Simulation summary

| crystal | space group | system | method | remark | result |
|---|---|---|---|---|---|
| BaHfAs2 | R-3m | (11-20)-oriented surface, 10.0 Å thick film | r2SCAN meta-GGA | - | mean NN distance 2.803 Å; film thickness t from the outermost nuclear positions 8.830 Å; separation of the closest pair of atoms 2.569 Å |
| Hf5ZrCo4 | P4/mmm | (110)-oriented surface, 6.7 Å thick film | r2SCAN meta-GGA | - | mean NN distance 2.681 Å; film thickness t from the outermost nuclear positions 4.558 Å; separation of the closest pair of atoms 2.554 Å |
| WPt2Ni | - | slab cut parallel to the (100) plane, t_film ≈ 10 Å, surface ∥ parent {110}_tet, Mn replacing the outermost Ni | DFT (PBEsol) | - | mean NN distance 2.659 Å; thickness between the outermost atoms 7.964 Å; substituent–host nearest-neighbor distance in the film 2.762 Å |
| Hf2Ge | I4/mcm | (100)-oriented surface, 13.1 Å thick film | r2SCAN meta-GGA | - | mean NN distance 2.741 Å; film thickness t from the outermost nuclear positions 11.57 Å; separation of the closest pair of atoms 2.647 Å |
| Au5Sn2Sb2 | C2/m | (010)-oriented surface, 8.9 Å thick film | DFT (PBEsol) | - | mean NN distance 2.726 Å; film thickness t from the outermost nuclear positions 7.754 Å; separation of the closest pair of atoms 2.679 Å |
| Mg3Ir2RhIn3 | P-62m | (10-10)-oriented surface, 19.9 Å thick film | r2SCAN meta-GGA | - | mean NN distance 2.717 Å; film thickness t from the outermost nuclear positions 18.22 Å; separation of the closest pair of atoms 2.629 Å |
| Ba4Bi2S | C2/m | (010) surface, 9.6 Å film | HSE06 hybrid DFT | - | mean NN distance 3.121 Å; film thickness t from the outermost nuclear positions 7.401 Å; separation of the closest pair of atoms 2.923 Å |
| Au2In6Sn | P-3m1 | (10-10)-oriented surface, 12.1 Å thick film | r2SCAN meta-GGA | - | mean NN distance 2.833 Å; film thickness t from the outermost nuclear positions 10.80 Å; separation of the closest pair of atoms 2.705 Å |
| SrZnSi | P63/mmc | (11-20)-oriented surface, 6.4 Å thick film | r2SCAN meta-GGA | - | mean NN distance 2.637 Å; film thickness t from the outermost nuclear positions 4.518 Å; separation of the closest pair of atoms 2.338 Å |
| Nb2Te3 | C2/m | (100) surface, 6.2 Å film | DFT (PBEsol) | - | mean NN distance 2.761 Å; film thickness t from the outermost nuclear positions 3.982 Å; separation of the closest pair of atoms 2.730 Å |
| NbAs2 | C2/m | (100)-oriented surface, 16.3 Å thick film | r2SCAN meta-GGA | - | mean NN distance 2.616 Å; film thickness t from the outermost nuclear positions 14.78 Å; separation of the closest pair of atoms 2.474 Å |
| Ag2SnTe3 | Cmc21 | (100) surface, 20.2 Å film | HSE06 hybrid DFT | - | mean NN distance 2.753 Å; film thickness t from the outermost nuclear positions 18.45 Å; separation of the closest pair of atoms 2.713 Å |
| TaV2Ge6 | C222 | (001)-oriented surface, 6.6 Å thick film | r2SCAN meta-GGA | - | mean NN distance 2.627 Å; film thickness t from the outermost nuclear positions 4.763 Å; separation of the closest pair of atoms 2.529 Å |
| Fe7Ir | I4/mmm | (100) surface, 6.0 Å film | r2SCAN meta-GGA | - | mean NN distance 2.484 Å; film thickness t from the outermost nuclear positions 4.122 Å; separation of the closest pair of atoms 2.464 Å |
| FeSO4 | Pmn21 | (100)-oriented surface, 5.9 Å thick film | HSE06 hybrid DFT | not the ground state | mean NN distance 1.559 Å; film thickness t from the outermost nuclear positions 5.188 Å; separation of the closest pair of atoms 1.457 Å |
| PtNiS4 | P2/m | sheet, 2 layers | r2SCAN+D3(BJ) | - | mean NN distance 2.285 Å; thickness between the outermost atoms 7.686 Å; average interlayer spacing 5.218 Å |
| Zn2SnGeAs4 | I-4 | (100)-oriented surface, 14.4 Å thick film | HSE06 hybrid DFT | - | mean NN distance 2.456 Å; film thickness t from the outermost nuclear positions 14.64 Å; separation of the closest pair of atoms 2.335 Å |
| HfZrTi2Se8 | - | sheet | HSE06 hybrid DFT | - | mean NN distance 2.583 Å; thickness between the outermost atoms 3.109 Å; lattice parameter a 7.329 Å; lattice constant b 12.70 Å; Hf–neighbour distance averaged over the 6 closest atoms 2.648 Å; Zr–neighbour distance averaged over the 6 closest atoms 2.667 Å |
| MgSnO2 | Pmm2 | two-dimensional structure, 2 ML | r2SCAN+rVV10 | - | mean NN distance 2.040 Å; thickness between the outermost atoms 6.966 Å; average interlayer spacing 4.682 Å |
| In2GaTe3 | I4/mmm | (100)-oriented surface, 8.6 Å thick film | r2SCAN meta-GGA | - | mean NN distance 2.855 Å; film thickness t from the outermost nuclear positions 7.409 Å; separation of the closest pair of atoms 2.641 Å |
| HfTi4N4 | I4/m | (001) surface, 8.4 Å film | r2SCAN meta-GGA | - | mean NN distance 2.049 Å; film thickness t from the outermost nuclear positions 6.502 Å; separation of the closest pair of atoms 1.999 Å |
| Ga5P4Sb | Cm | (010)-oriented surface, 7.9 Å thick film | HSE06 hybrid DFT | - | mean NN distance 2.368 Å; film thickness t from the outermost nuclear positions 6.960 Å; separation of the closest pair of atoms 2.319 Å |
| Hg3ZnSe4 | I-42m | (100)-oriented surface, 9.0 Å thick film | r2SCAN meta-GGA | - | mean NN distance 2.468 Å; film thickness t from the outermost nuclear positions 9.512 Å; separation of the closest pair of atoms 2.372 Å |
| Fe8Pt | I4/mmm | (100)-oriented surface, 17.1 Å thick film | DFT (PBEsol) | - | mean NN distance 2.416 Å; film thickness t from the outermost nuclear positions 15.70 Å; separation of the closest pair of atoms 2.356 Å |